Simulation summary

Within PBE+D3(BJ), Ba3Al2Si2 (space group Immm) is found to have a density of states within about 0.2 eV of the Fermi energy of 0.516 states/eV per atom.
Sn2GeSi (space group C2/m) was studied in r2SCAN (remark: doubtful), where its density of states within about 0.2 eV of the Fermi energy equals 0.042 states/eV per atom.
the tetragonal Fe$_{2}$As (100) surface (space group #129) (slab thickness = 5.5 Å) was studied in LDA, where its density of states within about 0.2 eV of the Fermi energy equals 0.981 states/eV per atom, its spin polarization near E$_{F}$ equals -32.31 % and its highest spin magnetic moment among all atomic sites equals 2.599 Bohr magnetons.
Within PBEsol, the Nb$_{3}$CN$_{2}$ (100) surface (space group #12) (slab thickness = 14.1 Å) is found to have a density of states within about 0.2 eV of the Fermi energy of 0.440 states/eV per atom.
the AuCu$_{5}$ (001) surface (space group #10) (slab thickness = 12.8 Å) was studied in PBEsol, where its density of states within about 0.2 eV of the Fermi energy equals 0.282 states/eV per atom.
The (10-10) surface of HfNbAlC (space group P-3m1) (5.5 Å film) was studied in r2SCAN, where its density of states within about 0.2 eV of the Fermi energy equals 0.653 states/eV per atom.
the PtNi$_{5}$ (100) surface (space group #12) (slab thickness = 18.4 Å) was studied in PBEsol, where its density of states within about 0.2 eV of the Fermi energy equals 1.659 states/eV per atom, its spin polarization near E$_{F}$ equals -76.80 % and its highest spin magnetic moment among all atomic sites equals 0.821 Bohr magnetons.
Within PBEsol, the HfWVC$_{3}$ (11$\bar{2}$0) surface (space group #156) (slab thickness = 4.7 Å) is found to have a density of states within about 0.2 eV of the Fermi energy of 0.545 states/eV per atom.
Within WC, the B20 PtAl (001) surface (space group #198) (slab thickness = 7.4 Å) is found to have a density of states within about 0.2 eV of the Fermi energy of 0.318 states/eV per atom.
The (001) surface of PdNiGe (space group P4/nmm) (12.6 Å film) was studied in PBE, where its density of states within about 0.2 eV of the Fermi energy equals 0.193 states/eV per atom.
the C54-TiSi$_{2}$ (010) surface (slab thickness = 8.2 Å) was studied in PBE, where its density of states within about 0.2 eV of the Fermi energy equals 0.518 states/eV per atom.
Within r2SCAN, the AuCuSn$_{2}$ (11$\bar{2}$0) surface (space group #149) (slab thickness = 11.0 Å) is found to have a density of states within about 0.2 eV of the Fermi energy of 0.395 states/eV per atom.